α-cristobalite SiO2(101) surface with 4.9 single silanol groups per nm², band of the O-H stretch of OH bonded to Hf and Si (one mode per cell) at the reacting site after the step O-Hf(OMe)3* + H2O → O-Hf(OH)(OMe)2* + MeOH (earlier: Hf(OMe)4 monomer binds at O-H and loses OMe as MeOH), simulation cell of 1.6 nm²
functional: rev-vdW-DF2
remark: not checked against measurements; the product may have lower forms
per-cell infrared absorption intensity for light polarized normal to the surface: 10 km/mol

hydroxylated monoclinic HfO2(-111), with 2.3 terminal OH and 2.3 bridging OH per nm², band of the C-H stretch of CH2 bonded to C and Ga (the lower in wavenumber of 2 such; one mode per cell) at the reacting site after the step O-H* + GaEt3 → O-GaEt2* + C2H6, 1.3 nm² cell
functional: GGA-PBEsol
remark: not checked against measurements; the product may have lower forms
per-cell infrared absorption intensity for light polarized normal to the surface: 9.8 km/mol

dimerized Si(100) slab (2×1 reconstruction, one terminal H per dimer atom), band of the bend of SiH bonded to three Si (4 modes per cell) at the reacting site after the step Si-H* + CoCp2 → Si-C5H5* + CoH(C5H5), simulation cell of 1.2 nm²
functional: GGA-PBEsol
remark: not checked against measurements; the product may have lower forms; rough, from few k-points
integrated IR absorption intensity per cell, summed over both in-plane polarisations: 1000 km/mol

bare Mo(110), band of the rock of CH3 bonded to Pt (the higher in wavenumber of 2 such; one mode per cell) at the reacting site after the step Pt(MeCp)Me3 → Pt(MeCp)Me2* + Me*, 1.1 nm² cell
functional: r2SCAN+rVV10
remark: not checked against measurements; other bonds also changed, which the equation doesn't show; the product may have lower forms
per-cell infrared absorption intensity for light polarized normal to the surface: 0.2 km/mol